Computed values

Crystal & Symmetry & Case & experiment & Functional & Compression modulus [GPa] \\
\hline
arsenic triiodide & P$\bar{3}$1m & - & - & PBE+D3(BJ) & 13 \\
Au$_3$Bi$_2$Ga$_3$ & Pmm2 & - & - & PET-OMAD-S (machine-learned potential) & 69 \\
Cu$_3$Zn$_7$ & C2 & - & - & PET-OMat-S (machine-learned potential) & 99 \\
ClCsGeI$_2$ & P4/mmm & - & - & DFT (r2SCAN) & 23 \\
Sc2O2Se & I4/mmm & - & - & DFT (PBE) & 97 \\
HgSe$_2$Zn & P3m1 & ordered P3m1 structure with 38% unlike-atom pairs & - & Stillinger-Weber (force field) & 59 \\
AgFe$_5$Ni$_4$Pt$_2$ & Pmm2 & - & - & MACE-MPA-0 (machine-learned potential) & 182 \\
B1 aluminum arsenide & - & - & AlAs (cubic, F-43m): bulk modulus = 78 GPa & GFN1-xTB (tight binding) & 91 \\
luzonite-type Ga$_3$InN$_4$ & - & - & - & GFN1-xTB (tight binding) & 93 \\
zinc-blende GaSb & F-43m & - & bulk modulus = 56.5 GPa & DFT (PBE) & 46 \\
antiperovskite Ca$_3$OPb & - & at 1 GPa & - & rSCAN & 61 \\
LiPPb & P4$_2$/mmc & - & - & PET-MAD-S 1.6 (machine-learned potential) & 38 \\